## PtNi6 (C2/m), FM state
DFT (r2SCAN) results
electronic DOS in a window of about ±0.4 eV centered on the Fermi energy: 1.132 states/eV per atom
spin polarization P close to the Fermi level: -72.87 %
largest atomic spin magnetic moment: 0.767 μ_B